Calculated properties

DFT-HSE06 gives AuInSe2 (I-42m) a lattice thermal conductivity along a at 300 K by the Boltzmann equation in HSE06 of 3.49 W/(m K), a lattice thermal conductivity along b at 300 K by the Boltzmann equation in HSE06 of 3.49 W/(m K), a lattice thermal conductivity along c at 300 K by the Boltzmann equation in HSE06 of 0.65 W/(m K), a free path beyond which half of the heat is carried at 300 K by the Boltzmann equation in HSE06 of 33.8 nm, a mean lattice thermal conductivity with one isotope of each element at 300 K by the Boltzmann equation in HSE06 of 2.56 W/(m K) and a share of the heat-carrying phonons' scattering that is by four-phonon collisions at 300 K by the Boltzmann equation in HSE06 of 19.7 %.

In experiments on Al5C3N (P63mc), the density is 3.039 g/cm³ (X-ray density, X-ray diffraction). DFT-r2SCAN predicts that Al5C3N (P63/mmc) has a density of 3.09 g/cm³, an energy above competing phases of 46 meV/atom and a cohesive energy of 5.56 eV/atom.

DFT-r2SCAN gives olivine-type LiInSiO4 (010) a surface energy of 1.09 J/m2.

Boltzmann equation in r²SCAN+rVV10 predicts that Ga2AlSb3 (I-4m2) has a share of the lattice thermal conductivity that is tunnelling between modes at 300 K by the Boltzmann equation in r2SCAN of 0.19 %, a ratio of the best direction's lattice thermal conductivity to the worst's at 300 K by the Boltzmann equation in r2SCAN of 1.39, a lattice thermal conductivity in its worst direction at 300 K by the Boltzmann equation in r2SCAN of 28.78 W/(m K), a mean width of the phonons, as a share of their frequency, in r2SCAN with dispersion forces at 300 K of 0.5 % and a mean lattice thermal conductivity at 300 K by the Boltzmann equation in r2SCAN of 36.24 W/(m K).

G₀W₀@PBEsol gives MoNi3 (Pmmn) (start: PBEsol) a lifetime of electrons at 2 eV by G0W0 from PBEsol of 4.2 fs, an inelastic mean free path of electrons at 2 eV by G0W0 from PBEsol of 1.9 nm, a lifetime of holes at 2 eV by G0W0 from PBEsol of 3.6 fs, an inelastic mean free path of holes at 2 eV by G0W0 from PBEsol of 0.6 nm and an inelastic mean free path of electrons at 5 eV by G0W0 from PBEsol of 1.3 nm.

r²SCAN, harmonic gives FeCo4Ga (C2/m) a top of the phonon spectrum by r2SCAN of 301 cm⁻¹, a lowest phonon among the waves that double the cell (negative if imaginary) by r2SCAN of 89 cm⁻¹, a ratio of the lowest phonon gap's upper edge to its lower (1 if there is no gap) by r2SCAN of 1 and a harmonic heat capacity per volume at 298 K by r2SCAN of 3.304 MJ/(m³·K).

r²SCAN, from the optical spectrum predicts that In3Se4 (R-3m) (wavelength: 633, thickness: 10) has a plasma energy of the free electrons of 3.31 eV.

DFT-HSE06 predicts that CuZnGaSe3 (Cm) has a calculated least direct gap of 1.16 eV, a calculated band gap with spin-orbit coupling of 1.13 eV, a density of 5.35 g/cm³ and an energy above competing phases of 15 meV/atom.